{"formula": "SrMg₃La₂(110) surface", "sg": "P4/mmm", "case": "5.6 Å film", "xc": "HSE06", "E_vac − E_F [eV]": 3.1}
{"formula": "Hf₂PdSi₂(100) surface", "sg": "C2/m", "case": "13.4 Å film", "xc": "HSE06", "calculated electronic band gap [eV]": 0.0}
{"formula": "Ni₄Zn₃Ge(100) surface", "sg": "I4/mmm", "case": "5.7 Å film", "xc": "HSE06", "calculated electronic band gap [eV]": 0.0}
{"formula": "LaHfNO₂", "sg": "I2₁2₁2₁", "case": "substitutional sulfur impurity at the nitrogen site (SN), 1 in 6", "xc": "r²SCAN", "lattice parameter a [Å]": 5.918, "cell length b [Å]": 6.018, "unit-cell parameter c [Å]": 8.088, "average nearest-neighbor distance at the 2-coordinate dopant site [Å]": 2.464, "lattice volume change on a per-atom basis [%]": 3.446}